Computed values

a V_N–F complex near the Si₃N₄/polar Al₀.₂₅Ga₀.₇₅N interface (3.9 Å deep in Al₀.₂₅Ga₀.₇₅N, measured from interface 1, its cation face (0001) adjoining Si₃N₄) was studied in r2SCAN (remark: one site in one model; not checked against measurements), where its reaction energy ΔE of passivation by atom exchange with F₂ molecules, for a Fermi level in the middle of the Al₀.₂₅Ga₀.₇₅N band gap (ΔE < 0 if exothermic) equals -4.20 eV and its HF-based passivation reaction energy with 1/2 H₂ by-product (negative if exothermic), Fermi energy at mid-gap of Al₀.₂₅Ga₀.₇₅N equals -1.38 eV.